Simulation summary

Crystal, Space group, Method, Result
Y4Th3RuGe2Si10, Pm, r2SCAN, D_calc 6.42 g/cm3; E_coh 5.47 eV per atom; electronic density of states at the Fermi level N(EF) 0.346 per eV per atom
Co3Ir4Al, P4/mmm, r2SCAN, D_calc 15.59 g/cm3; ΔE vs. competing phases 101 meV atom⁻¹; E_coh 5.94 eV per atom; electronic density of states at the Fermi level N(EF) 0.65 per eV per atom
Sb2Po3, C2/m, r2SCAN+D4, D_calc 8.18 g/cm3; ΔE vs. competing phases -6 meV atom⁻¹; electronic density of states at the Fermi level N(EF) 0.01 per eV per atom
AgCuSiSe3, Cc, r2SCAN+rVV10, D_calc 5.44 g/cm3; ΔE vs. competing phases 39 meV atom⁻¹; E_coh 3.68 eV per atom